First-principles data

* Al4PtRh (P4/mmm, tetragonal), under uniaxial strain of +1.5% in the [100] direction: PET-MAD-S 1.6 (machine-learned potential) mean atomic volume 17.2 Å³ per atom